Calculated properties

- amorphous In-Zn oxide (In:Zn = 1:1), O atom (bonded to 1 In and 2 Zn; to 2 In and 2 Zn without the defect; 2.78 Å from the defect) at interstitial H (charge -1; as a hydroxyl; nearest metals Zn at 2.5 Å, Zn at 2.5 Å, In at 2.6 Å, In at 2.9 Å and In at 3.1 Å): DFT-r2SCAN (remark: such values missed their lab check; a learned potential made the glass; it may ionize in a larger cell; metals trap two of the electrons, and in HSE06 such forms are almost never as stable as charge +1; includes a lasting rearrangement of the glass) quadrupole coupling C_Q of ¹⁷O 3.72 MHz, field-gradient asymmetry η 0.71
- In-Ga-Zn oxide (amorphous, 1:2:1 metal atomic ratio), O atom (bonded to 2 Ga and 2 Zn at 1.95 to 2.03 Å), sample 8, generated by quenching, no defect introduced: r2SCAN with semicore states (remark: such values missed their lab check; a learned potential made the glass) quadrupole coupling C_Q of ¹⁷O -2.32 MHz